Computed values

Task: estimate the r2SCAN molecular dynamics result for the recoil ejection of Cl from the surface of initially bare cubic TaN(100), then modified (added Cl: 1.3 per nm²) (outermost Cl atom with 1 Cl-Ta bond to the surface, 4.672 eV recoil along the outward surface normal, 0.77 nm² cell, 0 K, single trajectory) (remark: the fragment may still share charge with the slab where its flight was stopped).
Answer: surface-normal KE of Cl (t = 10.37 fs) 3.98 eV, surface-normal KE of Cl (t = 22.63 fs) 3.01 eV, surface-normal KE of Cl (t = 36.84 fs) 2.24 eV, surface-normal KE of Cl (t = 50.3 fs) 1.83 eV and surface-normal KE of Cl (t = 67.14 fs) 1.53 eV